DFT results

HSE06 predicts that the (11-20) surface of YHf2N3 (space group P-3m1) (4.9 Å film) has a vacuum work function of 3.11 eV. SCAN+rVV10 gives C-site Ge (GeC) (next to 1 Si, 2 Ti and 1 W) in Ti$_2$WSiC$_4$ (space group No. 6) (sublattice concentration 1/16) (remark: doubtful: it includes the strain energy of another functional's geometry) an energy of substitution of 2.14 eV. LDA gives AlLaS$_3$ (space group No. 167) a hole effective mass (harmonic mean over directions) of 0.449 m₀. mBJ gives neutral antisite Si on the S sublattice (Si$_{\mathrm{S}}$) in V$_2$SiN$_2$S$_2$ (space group No. 187) (28-atom simulation cell) (remark: doubtful: the moment doesn't fit the electron count, so bands are partly filled on this k-mesh) a calculated electronic gap between occupied and empty levels of 0.000 eV.